DFT results

| Compound | Symmetry | Case | Functional | Remark | Result |
|---|---|---|---|---|---|
| Ca2Cu3Ge | P63/mmc | Sn substituting for Ge, 1 in 6 | r2SCAN | - | substitution energy 0.17 eV |
| SnZnO2 | P-1 | (001) surface, 13.3 Å film | LDA | - | ionization energy 5.64 eV |
| Mg3Pt3Zn2 | P63/mcm | Hg substituting for Zn, 1 in 8 | r2SCAN+SOC | doubtful: it includes the strain energy of another functional's geometry | substitution energy 0.89 eV |
| Zn<sub>3</sub>Hg<sub>2</sub>Te<sub>5</sub> | R3m | (11-20) surface, d<sub>slab</sub> = 8.8 Å | HSE06 | - | ionization energy 5.58 eV |
| Au3Ag4In5 | Cm | Cd substituting for In (next to 4 Ag, 2 Au and 3 In), 1 in 15 | HSE06 | - | substitution energy -0.02 eV |
| TiCs<sub>2</sub>Sb<sub>2</sub> | Ibam | neutral Cs self-interstitial, 30-atom simulation cell | PBEsol0 | - | theoretical widest gap near the Fermi level 1.448 eV; theoretical gap between filled and empty levels 1.448 eV; net spin moment of the cell 1 μB; largest spin moment on one atom 0.617 μB |
| Nb<sub>2</sub>Hf<sub>2</sub>C<sub>3</sub> | C2/m | (001) surface, d<sub>slab</sub> = 16.0 Å | HSE06 | - | density of states within about 0.2 eV of the Fermi level 0.340 states/eV per atom |
| In5AsP3Sb | P1 | - | r2SCAN | - | density 5.130 g/cm³; mean distance to the nearest neighbour 2.595 Å; lattice constant a 6.075 Å; lattice constant b 7.427 Å; lattice constant c 7.437 Å; mean distance from As to its 4 nearest neighbours 2.647 Å |
| NiPtCo<sub>4</sub> | P6/mmm | - | r2SCAN | - | density of states within about 0.2 eV of the Fermi level 0.717 states/eV per atom; spin polarisation near the Fermi level -63.39 %; largest spin moment on one atom 2.103 μB |
| Ir<sub>9</sub>FeV<sub>2</sub> | P4/mmm | neutral Fe-on-vanadium antisite defect, 48-atom simulation cell | PBEsol | not the ground state | mean outward shift of the defect site's first shell of neighbours 0.006 Å; largest shift of a host atom 0.021 Å |
| W<sub>3</sub>V<sub>2</sub>CN<sub>4</sub> | P3m1 | neutral vacancy on the N sublattice (site 3 of 4), 40-atom simulation cell | r2SCAN+SOC | - | density of states within about 0.4 eV of the Fermi level 0.259 states/eV per atom |
| InSnBi | F-43m | - | PBEsol | - | volume 32.6 Å³/atom |
| Zr2Pt2GaSb | Fdd2 | Bi substituting for Sb, 1 in 4 | HSE06 | - | theoretical widest gap near the Fermi level 1.382 eV; theoretical gap between filled and empty levels 1.382 eV |
| VHf<sub>2</sub>C<sub>3</sub> | P-3m1 | Ge at the C position (next to 3 Hf and 3 V), 1-in-12 replacement | PBEsol | - | substitution energy 1.97 eV |
| MgTiZn | P4/nmm | (100) surface, 7.9 Å film | PBEsol | - | density of states within about 0.2 eV of the Fermi level 0.885 states/eV per atom |
| Cd<sub>2</sub>OTe | I-42d | (110) surface, d<sub>slab</sub> = 8.2 Å | r2SCAN | - | electron affinity 4.46 eV |
| CuPd<sub>2</sub>Sc | I4/mmm | - | HSEsol | - | density of states within about 0.2 eV of the Fermi level 0.253 states/eV per atom; mean Fermi velocity 8.218 10⁵ m/s |
| SnPt<sub>4</sub> | I4/m | - | vdW-DF2 | doubtful: it includes the strain energy of another functional's geometry | formation energy 0.09 eV/atom |
| Hg<sub>2</sub>Zn<sub>2</sub>MgSe<sub>2</sub>Te<sub>3</sub> | P1 | - | r2SCAN | - | mean electron effective mass 0.08 m_e |
| Al<sub>5</sub>CuTi<sub>4</sub> | P3m1 | Cd at the Al position (site 4 of 5), 1-in-20 replacement | PBEsol | - | density of states within about 0.4 eV of the Fermi level 0.789 states/eV per atom |
| IrBa<sub>2</sub>O<sub>4</sub> | I4/mmm | Br at the O position (next to 1 Ir), 1-in-20 replacement | GAM | doubtful: it includes the strain energy of another functional's geometry | substitution energy 1.65 eV |
| CoSnMgF<sub>6</sub> | P312 | (11-20) surface, d<sub>slab</sub> = 8.0 Å | r2SCAN | - | surface energy 0.44 J/m2 |
| Rb2PdI6 | I4/m | (101) surface, 12.7 Å film | r2SCAN | - | electron affinity 5.30 eV |
| Cs2MgCl4 | I4/mmm | (100) surface, 7.6 Å film | MVS | - | ionization energy 6.02 eV |